Simulation summary

Q: What does r2SCAN meta-GGA give for the (010) surface of Ag2CdSiS3Se (Cm) (15.7 Å film)?
A: The VBM depth below vacuum is 6.12 eV.